DFT results

Q: What does DFT-HSE06 give for a (110)-cut slab of HfAuCuIn (about 9 Å thick, with Ag for the outermost Cu)?
A: The workfunction is 4.69 eV.

Q: What does DFT-r2SCAN give for the (110) surface of PdAuSn (space group I4mm) (15.0 Å film)?
A: The workfunction is 4.68 eV.

Q: What does DFT-HSE06 give for a (010)-cut slab of PtPd4Bi (about 8 Å thick (on the ordered crystal's own axes))?
A: The workfunction is 4.77 eV.

Q: What does DFT-PBEsol give for NbW2Mo4 (100) (space group I4mm) (6.3 Å film) (remark: doubtful: the cells may differ in a second way, such as a distortion that only some of them made, so their differences needn't come from the stated change)?
A: The workfunction is 4.07 eV.

Q: What does DFT-HSE06 give for PtPd2Al (101) (space group I4/mcm) (8.9 Å film)?
A: The workfunction is 4.89 eV.

Task: estimate the HISS result for a (010)-cut slab of WSi2C3 (about 14 Å thick (on the ordered crystal's own axes), with Ge for the outermost C).
Answer: workfunction 4.60 eV

Q: What does DFT-PBEsol give for Pd2Ag7 (10-10) (space group P-31m) (4.3 Å film) (remark: doubtful)?
A: The workfunction is 4.46 eV.

Task: estimate the DFT (LDA) result for a (001)-cut slab of NiHfAs2 (about 13 Å thick (on the ordered crystal's own axes)).
Answer: workfunction 4.78 eV

Task: estimate the DFT-PBEsol result for AuAsTe4 (010) (space group C2/m) (6.3 Å film).
Answer: workfunction 4.87 eV

Q: What does DFT-PBEsol give for LaPd2Sn2 (010) (space group C2/m) (3.4 Å film)?
A: The workfunction is 4.12 eV.

Q: What does DFT-HSE06 give for the (100) surface of RuCo2Ni2 (space group C2/m) (7.2 Å film) (remark: doubtful)?
A: The workfunction is 4.40 eV.

Q: What does DFT-r2SCAN give for a (101)-cut slab of Cu2Al5 (about 8 Å thick, with Co for the outermost Cu) (remark: doubtful)?
A: The workfunction is 4.16 eV.

Q: What does DFT-HSE06 give for a (100)-cut slab of LaAu2ZnAl (about 8 Å thick, with Si for the outermost Al)?
A: The workfunction is 3.62 eV.

Q: What does DFT-r2SCAN give for KRh2As2 (101) (space group I4/mmm) (11.4 Å film)?
A: The workfunction is 4.25 eV.

Task: estimate the rev-vdW-DF2 result for a (110) film of Mg2AuAg (about 9 Å thick, with Cd for the outermost Ag) (remark: doubtful: the k-mesh, or the interpolation on it, may be too coarse).
Answer: workfunction 4.28 eV

Task: estimate the DFT (LDA) result for Mo4GaGeC2 (11-20) (space group P-6m2) (7.7 Å film).
Answer: workfunction 4.62 eV

Task: estimate the DFT-PBEsol result for Pd3CuGa2 (110) (space group P4/mmm) (6.6 Å film).
Answer: workfunction 4.87 eV

Q: What does DFT-r2SCAN give for Sc5ZrRh4 (110) (space group P4/mmm) (9.0 Å film)?
A: The workfunction is 3.86 eV.

Task: estimate the DFT-r2SCAN result for Y2Pt2In (100) (space group P4/mbm) (3.8 Å film).
Answer: workfunction 2.79 eV

Q: What does MS1 give for VMoP2 (10-10) (space group P-3m1) (10.9 Å film)?
A: The workfunction is 4.83 eV.

Task: estimate the HISS result for the (100) surface of Au4AgSn (space group C2/m) (9.6 Å film).
Answer: workfunction 4.86 eV

Q: What does HSE12 give for Ir2B3 (10-10) (space group P6_3/mmc) (10.7 Å film)?
A: The workfunction is 5.30 eV.

Task: estimate the r²SCAN+rVV10 result for NbSi (001) (space group P2_13) (7.5 Å film).
Answer: workfunction 4.04 eV

Q: What does DFT-r2SCAN give for Pt2Au3 (10-11) (space group R-3m) (7.3 Å film)?
A: The workfunction is 5.51 eV.